Formula	Space group	Theory	Maximum site-projected spin moment [μ_B]
Rb2Ni2Ta4O13	C2/m	DFT (r2SCAN)	1.690